Calculated properties

At the DFT-r2SCAN level, Zr₂Ir₃Si (#166) shows a bandgap calculated with spin–orbit coupling (SOC) of 0.00 eV.